| formula | case | theory | remark | O 1s XPS binding energy shift (initial-state approximation) referenced to the mean of all O sites in the defect-free film [eV] | O 1s binding energy shift in the initial-state approximation, relative to the same atom without the defect [eV] |
|---|---|---|---|---|---|
| low-density a-InGaZnO4 model with ρ = 5.24 g·cm⁻³ | O atom (bonded to 1 In, 1 Ga and 2 Zn; to 1 In, 1 Ga and 1 Zn without the defect; 2.79 Å from the defect) at an O vacancy (charge +2; the missing O was bonded to 1 In, 1 Ga and 1 Zn; nearest metals In at 1.8 Å, Zn at 2.1 Å, Ga at 2.5 Å, Zn at 2.8 Å and Zn at 3.1 Å) | r²SCAN | not checked against measurements; a learned potential made the glass; includes a lasting rearrangement of the glass; without the cell's charged background, about 0.2 eV higher per unit of positive charge; with the core hole its sign may differ | 0.27 | 0.51 |